Calculated properties

A 2D sheet of WNbTe4 [No. 31] (layer count 1) was studied in MACE-MPA-0 (machine-learned potential) (remark: doubtful: it includes the strain energy of another functional's geometry), where its heat of formation equals -0.25 eV/atom.
Within PBEsol, Ag incorporated on the Si sublattice (site 1 of 2) in ordered Ge$_{0.25}$Si$_{0.75}$O$_2$ [Cmmm] (1-in-12 replacement) is found to have a theoretical widest DOS gap near the Fermi level E$_F$ of 2.707 eV and a theoretical energy gap between occupied and unoccupied states of 0.331 eV.
Within PW91, a neutral N vacancy (next to 1 Ga and 3 In) in InGaN2 [R3m] (28-atom cell, from the pure elements) (remark: doubtful: it includes the strain energy of another functional's geometry) is found to have an E$_{form}$ of 1.03 eV.
A (11$\bar{2}$0)-oriented surface of copper indium gallium oxide Cu$_2$InGaO$_4$ [P$\bar{3}$m1] (6.4 Å slab) was studied in PBE, where its electron affinity χ equals 4.42 eV.
ordered Ta$_{0.5}$Nb$_{0.5}$C [P$\bar{6}$m2] was studied in PBEsol, where its density of states within about 0.2 eV of the Fermi energy equals 0.815 states/eV per atom, its mean Fermi velocity ⟨v$_F$⟩ equals 3.566 10⁵ m/s, its G$_H$ equals 128.1 GPa, its Young's modulus E in the Hill approximation equals 336.2 GPa, its C11 equals 511.0 GPa and its C12 equals 182.6 GPa.
alpha-SnO [P4/nmm] was studied in r²SCAN+rVV10, where its lattice parameter a equals 3.793 Å and its c equals 4.762 Å. When it is measured, a = 3.81 Å (tP4).
The (100) surface of TaNbN2 [Imm2] (5.9 Å film) was studied in r2SCAN, where its E$_{vac}$ − E$_F$ equals 4.32 eV.
Within PBE+D3, a neutral Sb-on-Ga antisite in GaAl2Sb3 [P3m1] (24-atom cell) is found to have a theoretical energy gap between occupied and unoccupied states of 0.000 eV.
A (001) film of CoCu2 (about 11 Å thick, with Ag for the outermost Cu) was studied in r2SCAN, where its E$_{vac}$ − E$_F$ equals 4.63 eV.
Within LDA, vanadium incorporated on the W sublattice (site 1 of 2) in ordered Mo$_{0.25}$W$_{0.75}$S$_2$ [Imm2] (1-in-6 replacement) (remark: doubtful: it includes the strain energy of another functional's geometry) is found to have an energy of substitution of -0.28 eV.
Within PBE, a neutral P-on-Ga antisite defect (site 2 of 3) in Ga$_6$P$_3$Sb$_2$As [P1] (48-atom cell, chemical potentials of the pure elements) (remark: doubtful: it relaxed to a cell whose proportions differ from the given one's by over 8%) is found to have an E$_{form}$ of 1.90 eV.
A neutral O monovacancy (next to 6 Mg) in magnesium zinc oxide Mg$_2$ZnO$_3$ [P$\bar{3}$m1] (+1.2% biaxial strain in the (0001) plane (cubic {111}), 24-atom supercell) was studied in LDA, where its mean outward displacement of first-shell atoms from the defect site equals 0.017 Å and its maximum atomic displacement in the host lattice equals 0.017 Å.
Within HSE06, a 2D form of 1T-tin(IV) selenide [P$\bar{3}$m1] (1 ML) is found to have an ionization energy of 6.50 eV.
ordered Sn$_{0.5}$Ge$_{0.5}$F$_2$ [C222$_1$] was studied in GLLB-SC, where its CBM effective mass equals 0.81 m₀.
Within PET-MAD-S 1.6 (machine-learned potential), a (001)-oriented surface of Cs$_2$O (cesium monoxide) [Pnnm] (4.2 Å slab) is found to have a surface energy per unit area of 0.19 J/m².
Be2CdZnTe4 [Cm] was studied in PBE+D3(BJ), where its heat of formation equals -0.30 eV/atom.
Sn substituting for Al (site 1 of 2) in In4Al2As5Sb [P1] (1 in 4) was studied in PBEsol (remark: doubtful), where its energy of substitution equals 0.92 eV.
Within revPBE, a fcc elemental silver(001) slab (10.3 Å slab) is found to have an E$_{vac}$ − E$_F$ of 4.02 eV. When it is measured, the work function is 4.64 eV (fcc, single crystal, (001) face).
Within PBEsol, an ordered Ga$_{0.8}$Al$_{0.2}$P(100) slab [Imm2] (5.8 Å slab) is found to have an electron affinity χ of 5.05 eV.
Within PBEsol, a neutral interstitial C atom in fluorite-type lutetium dihydride [Fm$\bar{3}$m] (supercell of 24 atoms, under hydrogen-rich conditions) is found to have an E$_{form}$ of 1.55 eV.
Within revPBE, Au substituting for Ni in Ni3Si [R-3m] (under +1.2% of biaxial strain in the (111) plane, 16.7% Au) is found to have a density of states within about 0.4 eV of the Fermi energy of 0.503 states/eV per atom.
Within PET-OMat-S (machine-learned potential), a neutral Nb-on-Ta antisite defect in magnesium tantalum niobium oxide MgTaNbO$_6$ [P4$_2$nm] (36-atom cell, chemical potentials of the pure elements) is found to have an E$_{form}$ of 1.11 eV.
Fe2PtNi [Pmmm] was studied in WC, where its density of states within about 0.2 eV of the Fermi energy equals 0.603 states/eV per atom, its mean Fermi velocity ⟨v$_F$⟩ equals 4.272 10⁵ m/s, its near-E$_F$ spin polarization equals -46.34 % and its largest on-site spin moment equals 2.780 Bohr magnetons.
Within PBEsol, the magnesium zinc cadmium oxide Mg$_2$ZnCd$_3$O$_6$ [Cm] is found to have a volume of 13.9 A^3/atom.
Within PBEsol, a hexagonal palladium silicide(10$\bar{1}$0) slab (16.8 Å slab) is found to have a density of states within about 0.2 eV of the Fermi energy of 0.233 states/eV per atom.
a brannerite-type cadmium metavanadate(010) slab [C2/m] (7.1 Å slab) was studied in HSEsol, where its ionization energy equals 8.05 eV.
Within PBEsol, a neutral Sb vacancy (10-fold site) in Au2InSnSb2 [R3m] (24-atom cell) is found to have a density of states within about 0.4 eV of the Fermi energy of 0.432 states/eV per atom.
Ta4Cr3WN8 [P-6m2] was studied in PET-OMat-S (machine-learned potential), where its C44 equals 124.2 GPa, its highest zone-center phonon frequency of the computed cell equals 671.6 cm-1, its mixing enthalpy with respect to P$\bar{6}$m2 TaWN$_2$ and P$\bar{6}$m2 TaCrN$_2$ equals -14.07 meV/atom, its Hill-averaged Poisson ratio equals 0.250, its polycrystalline P-wave velocity equals 6.352 km/s and its polycrystalline transverse sound velocity equals 3.666 km/s.
A neutral In-on-Si antisite (8-fold site) in BaIn4Si3 [P4/mmm] (32-atom cell) was studied in LDA, where its density of states within about 0.4 eV of the Fermi energy equals 0.469 states/eV per atom.
Within LDA, the (010) surface of Nb2AsP [Imm2] (15.3 Å film) (remark: doubtful: it includes the strain energy of another functional's geometry) is found to have a surface energy per unit area of 2.85 J/m².
Within r2SCAN, a neutral hydrogen interstitial defect (H(i)) in CrAuS2 [No. 166] (vs. pure elements, 32 atoms/cell) (remark: doubtful: it includes the strain energy of another functional's geometry) is found to have an E$_{form}$ of 1.00 eV.
Zr incorporated on the Bi sublattice (site 2 of 2) in lead bismuth tin oxide PbBi$_2$SnO$_6$ [R3] (1-in-8 replacement) was studied in MACE-MPA-0 (machine-learned potential), where its energy of substitution equals -6.27 eV.